## Al2 Co1 Rh1(110) surface [P4/mmm, #123], 4.2 Å thick layer
r²SCAN+rVV10 results
remark: doubtful
magnetic moment per atom: 0.36 μ_B/atom

## HFeSe2 [Pnnm], (010) surface, 5.9 Å film
vdW-DF-C09 results
magnetic moment per atom: 0.60 μ_B/atom

## H2NiO2 [P-3m1]
hybrid DFT (HSE06) results
magnetic moment per atom: 0.40 μ_B/atom

## L12 Pd₃Fe(111) surface [Pm3̄m, #221], 6.6 Å thick layer
DFT (PBE) results
magnetic moment per atom: 1.05 μ_B/atom